Computed values

the gas-phase insertion Pt(MeCp)(CH3)3 + SiF2 → Pt(SiF2CH3)(MeCp)(CH3)2
functional: ωB97X-D3(BJ)
Pt–C distance in the product (broken bond): 3.45 Å
Mayer bond order (MBO) of the cleaved Pt–C bond in the product: 0.02
distance between the newly bonded Pt and Si atoms in the product: 2.26 Å
Mayer bond order (MBO) of the newly formed Pt–Si bond in the product: 0.96
distance between the newly bonded Si and C atoms in the product: 1.85 Å
Mayer bond order (MBO) of the newly formed Si–C bond in the product: 1.12